| crystal | symmetry | method | result |
|---|---|---|---|
| zirconium nickel phosphide (Zr4NiP) | P4/mcc | linear response in r²SCAN | electron-phonon coupling λ 0.58 |
| U3Co2Si7 | Cmmm | r2SCAN | width of the hyperbolic range of photon energy 0.00 eV; chroma C* 2; lightness L* 77.5; redness a* 0.00; yellowness b* 2; least plasma energy over polarisations 1.15 eV |
| V2AlC MAX phase | P63/mmc | r²SCAN+rVV10 | net moment 0.00 μB per atom |
| barium gallium oxide (Ba2Ga2O5) | Pbca | HSE06 | energy of formation -2.38 eV per atom |